DFT results

Crystal, Symmetry, Theory, Remark, Elastic tensor component C13 [GPa], Elastic tensor component C33 [GPa], Elastic tensor component C44 [GPa], Poisson's ratio (Voigt–Reuss–Hill average)
tetragonal Mo2NiCo, P4/mmm, r2SCAN meta-GGA, doubtful, 191.7, 391.1, 165.8, 0.309